[DFT (PBEsol)] Zn2SeTe (P3m1), at 1 GPa (remark: without LO-TO splitting): top optical phonon = 235 cm⁻¹
[r2SCAN+rVV10] FeRbTe₂ (C2/c) (remark: doubtful): mean electron mass = 2.14 electron masses